First-principles data

## Ga1 Mg2 Tl1 [F-43m]
PBE results
lowest optical-branch frequency at the BZ center (negative for an imaginary mode): 74.81 cm^-1

## 1T-hafnium diselenide, (0001)-plane biaxial strain: +1%
r2SCAN+rVV10 results
lowest optical-branch frequency at the BZ center (negative for an imaginary mode): 104.2 cm^-1

## Ga2 Se1 Te1 [R3m], (0001)-plane biaxial strain: -3.6%
PET-OMAD-S+D3(BJ) (machine-learned potential) results
lowest optical-branch frequency at the BZ center (negative for an imaginary mode): 43.19 cm^-1

## Pt3 Ru5 [Pmm2]
PET-OMAD-S (machine-learned potential) results
lowest optical-branch frequency at the BZ center (negative for an imaginary mode): 78.58 cm^-1

## Hf2 Pt1 Si4 W1 [Pm]
PET-OMat-S (machine-learned potential) results
lowest optical-branch frequency at the BZ center (negative for an imaginary mode): 83.52 cm^-1

## orthorhombic InS [Pnnm], at 1 GPa
PBEsol results
lowest optical-branch frequency at the BZ center (negative for an imaginary mode): 40.35 cm^-1
average high-frequency dielectric constant: 11.20
directionally averaged long-wavelength refractive index: 3.346

## Bi1 Ge1 Sb1 Te4, two-dimensional (2D) nanosheet
r2SCAN results
lowest optical-branch frequency at the BZ center (negative for an imaginary mode): 17.19 cm^-1

## Ge1 Si1 Sn2 [P-4m2], (001)-plane biaxial strain: -1%
PBE+D3 results
lowest optical-branch frequency at the BZ center (negative for an imaginary mode): 55.21 cm^-1